When Pb$_{3}$Se$_{2}$Te in P2$_{1}$/m is calculated with HSE06, the computed smallest valence-to-conduction band gap at the same k-point is 0.863 eV.
We ran MACE-MPA-0+D3(BJ) (machine-learned potential) on Bi$_{4}$TeS$_{3}$Se$_{2}$ in P2/m and found that its Hill shear modulus is 15.82 GPa, its VRH-averaged elastic modulus E is 41.50 GPa, its maximum zone-centre vibrational frequency of the computational cell is 227.5 cm^-1 and its enthalpy of mixing ΔH$_{mix}$ from the P2/m end members Bi$_{2}$Te$_{2}$Se and Bi$_{2}$S$_{2}$Se is 41.59 meV/atom.
When a sheet of PbGeS3 in P21/c (2 layers) is calculated with rev-vdW-DF2, the mean nearest-neighbor separation is 2.338 angstrom, the vertical distance between the top and bottom atoms is 14.26 angstrom and the mean layer spacing is 7.002 angstrom.
When InGaS2 in R3m is calculated with GGA-PBEsol, the hole effective mass m$_{h}$* harmonically averaged over directions is 0.328 m_0.
When BiSbTe3 in C2/m is calculated with PBEsol+D3 (remark: doubtful: the gap is so narrow that the bands may be crossed or inverted), the computed band gap E$_{g}$ is 0.09 eV.
We ran GGA-PBE on MnFe2Co in P4mm and found that its volume is 11.4 Å^3/atom.
We ran PBE+D3(BJ) on a neutral Ta vacancy (site 2 of 2) in Ta3NbS8 in C2/m (24-atom cell, from the pure elements) and found that its defect formation energy is 5.11 eV.
We ran GGA-PBEsol on a (11-20) slab of hafnium vanadium nitride (HfVN$_{2}$) in P-6m2 (3.6 Å thin film) and found that its computed band gap E$_{g}$ is 0.00 eV.
We ran PBE+D3(BJ) on NbSnSeS$_{3}$ in Pm and found that its D(E) averaged from about 0.4 eV below to about 0.4 eV above E$_{F}$ is 0.361 states/eV per atom and its enthalpy of mixing ΔH$_{mix}$ from the P2/m end members NbSnS$_{4}$ and NbSnSe$_{4}$ is -1.294 meV/atom.
When a (11-20) slab of ferroelectric lithium niobate (7.7 Å thin film) is calculated with GGA-PBE (remark: doubtful: it includes the strain energy of another functional's geometry), the surface energy σ is 1.12 J m-2.
We ran r²SCAN on PdCo2Si6 in P-3m1 and found that its volume is 13.5 Å^3/atom.
When Al substituting for Si in α-quartz SiO2 in P3221 (1 in 9) is calculated with PW91, the total magnetic moment per cell is 1 μB and the largest local spin magnetic moment μ$_{spin}$ is 0.134 μB.
When phosphorus substituting for sulfur (site 4 of 5) in a sheet of W$_{2}$MoS$_{5}$Se (1/15 substitution) is calculated with WC (remark: doubtful: the moment doesn't fit the electron count, so bands are partly filled on this k-mesh), the total magnetic moment per cell is 0.776 μB and the largest local spin magnetic moment μ$_{spin}$ is 0.156 μB.
We ran GGA-PBEsol on the (001) surface of diamond cubic Si in Fd-3m (20.4 Å film, hydrogen-capped) and found that its surface energy γ relative to the bulk crystal and gas-phase H$_{2}$ is 0.498 J m-2.
When Cs$_{2}$MnHF$_{5}$ in I4mm is calculated with GGA-PBEsol, the enthalpy of formation is -2.34 eV/atom.
We ran SCAN on neutral boron at an interstitial site in NbAl$_{12}$ intermetallic in Im-3 (26-atom supercell) and found that its D(E) averaged from about 0.4 eV below to about 0.4 eV above E$_{F}$ is 0.360 states/eV per atom.
When zinc substituting for sodium in sodium ferrite (NaFeO$_{2}$) in C2/m (1/8 substitution) is calculated with r²SCAN (remark: doubtful: the moment doesn't fit the electron count, so bands are partly filled on this k-mesh), the total magnetic moment per cell is 0.884 μB and the largest local spin magnetic moment μ$_{spin}$ is 4.063 μB.
We ran r2SCAN+D3(BJ) on tellurium substituting for selenium in tantalum selenide (Ta$_{2}$Se) in P4/nmm (1/8 substitution) and found that its D(E) averaged from about 0.4 eV below to about 0.4 eV above E$_{F}$ is 0.519 states/eV per atom.
We ran PBE+D3 on a (100) film of GaAlN2 (about 10 Å thick ({11-20} on the underlying hexagonal axes), with Sb for the outermost Al) and found that its electron affinity χ is 2.89 eV.
We ran PET-OMat-S (machine-learned potential) on a neutral antimony vacancy in Ga$_{4}$SbAs$_{3}$ in P3m1 (32-atom supercell, referenced to the pure elements) and found that its defect formation energy is 1.95 eV.
When a (110) slab of lutetium niobate (LuNbO$_{4}$) in I4$_{1}$/amd (7.6 Å thin film) is calculated with r²SCAN, the computed band gap E$_{g}$ is 4.09 eV.
When Nb2CN in P-3m1 is calculated with GGA-PBEsol, the D(E) averaged from about 0.2 eV below to about 0.2 eV above E$_{F}$ is 0.426 states/eV per atom and the average Fermi velocity is 4.568 10⁵ m/s.
We ran r²SCAN on a (11-20) slab of AgInSn intermetallic in P3m1 (8.7 Å thin film) and found that its mean nearest-neighbor separation is 2.834 angstrom, its geometric slab thickness excluding atomic radii is 7.123 angstrom and its shortest interatomic distance is 2.790 angstrom.
When Hg$_{2}$ZnTeS$_{2}$ in Imm2 is calculated with PET-MAD-S 1.6 (machine-learned potential), the bulk modulus is 52 GPa.